DFT results

crystal  case  method  remark  mean distance from N to 4 Ga neighbours (for the defect's N, 64-site cell, one k-point) [Å]  net spin moment [μB]
ZB gallium arsenide  N–Ga complex (N(As)–Ga(As)), defect charge -1, Cs point symmetry  DFT (r2SCAN)  the cell may be too small  2.070  1